Simulation summary

Formula	Symmetry	Functional	Result
AuYBaTe3	No. 11	r2SCAN+rVV10	average QTAIM charge of Ba 1.40 e; average QTAIM charge of Y 1.86 e; average QTAIM charge of Au -0.31 e; average QTAIM charge of Te -0.99 e
Ir2Zr2SbAs	No. 6	DFT (r2SCAN)	average QTAIM charge of Zr 1.73 e; average QTAIM charge of Ir -1.50 e; average QTAIM charge of Sb -0.02 e; average QTAIM charge of As -0.44 e
Bi5S7	No. 12	r2SCAN+rVV10	average QTAIM charge of Bi 1.30 e; average QTAIM charge of S -0.93 e
C4H2ClN3O2	No. 33	r2SCAN+rVV10	average QTAIM charge of C 0.73 e; average QTAIM charge of H 0.16 e; average QTAIM charge of O -0.48 e; average QTAIM charge of N -0.71 e; average QTAIM charge of Cl -0.16 e
GaAg2Mg2	No. 36	DFT (r2SCAN)	average QTAIM charge of Mg 1.53 e; average QTAIM charge of Ag -1.16 e; average QTAIM charge of Ga -0.74 e
Ga2AgBa6	No. 71	DFT (r2SCAN)	average QTAIM charge of Ba 0.85 e; average QTAIM charge of Ag -1.62 e; average QTAIM charge of Ga -1.59 e
Fe3At8	No. 12	r2SCAN+rVV10	average QTAIM charge of Fe 0.89 e; average QTAIM charge of At -0.34 e
Rh5TiHf2	No. 55	DFT (r2SCAN)	average QTAIM charge of Hf 1.72 e; average QTAIM charge of Ti 1.53 e; average QTAIM charge of Rh -1.00 e